formula  symmetry  system  experimental value  theory  E_form [eV/atom]
ScSbO4  Cmmm  -  -  r2SCAN  -2.6
Mn4CuAl3  I4/mmm  -  -  r2SCAN  -0.2
monoclinic AgNaS  C2/m, no. 12  -  -  r2SCAN  -0.7
LaCuSi  P-6m2  -  -  r2SCAN  -0.7
NaZnAs  F-43m  -  -  r2SCAN+rVV10  -0.4
rhombohedral WZrLi2O6  R3, no. 146  -  -  r2SCAN  -2.8
CoRuF6  R-3  -  -  PBE  -1.7
monoclinic Fe3NaK2Se4  C2, no. 5  -  -  r2SCAN  -0.8
tetragonal MoYO4  I41/a, no. 88  -  -  r2SCANh  -2.9
Ca3Sc7Ge4Si4  P1  -  -  PBE  -0.8
triclinic Co3Ca2O8  P-1, no. 2  -  -  r2SCAN+U+rVV10  -1.7
La3Rh3Sb4  I-43d  -  -  r2SCAN  -1.0
monoclinic P2Te2O9  Cc, no. 9  -  formation enthalpy -2264.4 kJ/mol, or -1.8053 eV/atom (298 K)  r2SCAN  -1.8
Ta5S8  P2/m  no spin  -  r2SCAN+rVV10  -1.2
orthorhombic TaAgFr2S4  Fddd, no. 70  -  -  HSEsol  -1.2
tetragonal CuLiK2S2  P-4m2, no. 115  -  -  r2SCAN  -1.1
tetragonal Pt5TiSc2  I4/mmm, no. 139  -  -  PBE  -1.0
Na2V4O9  P4/n  -  -  r2SCAN+U+rVV10  -2.4
tetragonal BiLi7S2  I41md, no. 109  -  -  PBE  -1.0
MnUF6  P21/m  -  -  r2SCAN+U  -3.6
hexagonal MoCsCl3  P-6m2, no. 187  -  -  r2SCAN+rVV10  -1.5
orthorhombic Nb2CuAcO7  Amm2, no. 38  -  -  r2SCAN  -2.8
CaCo2Si2  I4/mmm  -  -  r2SCAN  -0.5
monoclinic manganese(III) oxide hydroxide  P21, no. 4  -  MnO(OH) (monoclinic, P21/c): formation enthalpy -577 kJ/mol (298 K)  r2SCAN+U  -1.7